First-principles data

crystal & space group & theory & result \\
\hline
BaPd$_2$ & P6/mmm & PBEsol & c$_{13}$ 35.14 GPa; c$_{33}$ 71.95 GPa; c$_{44}$ 18.56 GPa; ν$_H$ 0.341; longitudinal sound speed in the polycrystalline material 3.478 km s⁻¹; transverse elastic wave velocity in the polycrystal 1.710 km s⁻¹ \\
WCuPtNi & I$\bar{4}$m2 & PBEsol & c$_{13}$ 236.0 GPa; c$_{33}$ 367.0 GPa; c$_{44}$ 123.5 GPa; isotropically averaged Drude plasma energy 3.812 eV; in-plane Drude plasma frequency 4.451 eV; intraband plasma frequency ω$_p$ (E ∥ c) 1.994 eV \\
Rb$_2$CdBr$_4$ & I4/mmm & PBEsol & c$_{13}$ 11.29 GPa; c$_{33}$ 33.57 GPa; c$_{44}$ 3.94 GPa; ν$_H$ 0.334; longitudinal sound speed in the polycrystalline material 2.601 km s⁻¹; transverse elastic wave velocity in the polycrystal 1.297 km s⁻¹ \\
Li$_2$MgCdSb$_2$ & P$\bar{4}$m2 & PBEsol & c$_{13}$ 27.29 GPa; c$_{33}$ 66.96 GPa; c$_{44}$ 29.13 GPa; ν$_H$ 0.244; longitudinal sound speed in the polycrystalline material 4.059 km s⁻¹; transverse elastic wave velocity in the polycrystal 2.363 km s⁻¹ \\
Li$_2$BeSnTe$_4$ & I$\bar{4}$ & PBEsol & c$_{13}$ 25.99 GPa; c$_{33}$ 41.75 GPa; c$_{44}$ 18.91 GPa; ν$_H$ 0.312; longitudinal sound speed in the polycrystalline material 3.153 km s⁻¹; transverse elastic wave velocity in the polycrystal 1.648 km s⁻¹ \\
VMo2 & I4/mmm & PBEsol & c$_{13}$ 156.7 GPa; c$_{33}$ 454.8 GPa; c$_{44}$ 82.64 GPa; ν$_H$ 0.318; longitudinal sound speed in the polycrystalline material 6.537 km s⁻¹; transverse elastic wave velocity in the polycrystal 3.379 km s⁻¹ \\
SrYNO & P4/mmm & PBEsol & c$_{13}$ 58.67 GPa; c$_{33}$ 221.8 GPa; c$_{44}$ 81.64 GPa; ν$_H$ 0.215; longitudinal sound speed in the polycrystalline material 6.711 km s⁻¹; transverse elastic wave velocity in the polycrystal 4.043 km s⁻¹ \\
dizirconium carbide & R$\bar{3}$m & r²SCAN & c$_{13}$ 56.14 GPa; c$_{33}$ 208.3 GPa; c$_{44}$ 38.52 GPa; ν$_H$ 0.276; longitudinal sound speed in the polycrystalline material 5.825 km s⁻¹; transverse elastic wave velocity in the polycrystal 3.240 km s⁻¹ \\